Within AM05, Hg substituting for Al in MgZnGaAl2 (I4mm) (1 in 10) (remark: doubtful: it includes the strain energy of another functional's geometry) is found to have a substitution energy of 0.2 eV.

The point defect Si_As in In4P2AsSb (I-42m, tetragonal) (site fraction 1/4) was studied in DFT (PBEsol), where its substitution energy equals 1.3 eV.

Within hybrid DFT (HSE06), Pb substituting for Al in AlB2As3 (I-4m2) (1 in 9) is found to have a substitution energy of 3.5 eV.

A vanadium substitutional on Cd in CdSiP2 (I-42d, tetragonal) (site fraction 1/10) was studied in DFT (r2SCAN), where its substitution energy equals 0.5 eV.

Within DFT (PBEsol), the point defect Ga_In in Mg7In (Fm-3m, cubic) (site fraction 1/8) is found to have a substitution energy of 0.1 eV.

Within vdW-DF3-opt1, Te substituting for P (next to 1 Al and 3 In) in InAl3P2As2 (P3m1) (1 in 18) (remark: doubtful: it includes the strain energy of another functional's geometry) is found to have a substitution energy of 1.4 eV.

The point defect Ag_Ti in Ti2MoSb (P4/mmm, tetragonal) (site fraction 1/16) was studied in hybrid DFT (HSE06), where its substitution energy equals 2.2 eV.

Within r2SCAN+SOC, the point defect Ga_In in Pt9ZnIn2 (P4/mmm, tetragonal) (site fraction 1/4) (remark: doubtful: it includes the strain energy of another functional's geometry) is found to have a substitution energy of 0.0 eV.

The point defect Cu_Rh (site 2 of 2) in La8Rh5Ag (I-4, tetragonal) (site fraction 1/10) was studied in r2SCAN+SOC (remark: doubtful: it includes the strain energy of another functional's geometry), where its substitution energy equals 1.6 eV.

Within DFT (LDA), P substituting for Sn (site 2 of 4) in Sn2GeSi2 (P1) (1 in 12) (remark: doubtful: it includes the strain energy of another functional's geometry) is found to have a substitution energy of 0.3 eV.

The point defect Hf_Cd in wurtz-stannite Ag2CdSiS4 (site fraction 1/4) was studied in DFT (LDA) (remark: doubtful: it includes the strain energy of another functional's geometry), where its substitution energy equals 0.3 eV.

Within DFT (PBEsol), Au substituting for Ag (14-fold site) in Sc4ZrAg3 (P4/mmm) (1 in 12) is found to have a substitution energy of -1.1 eV.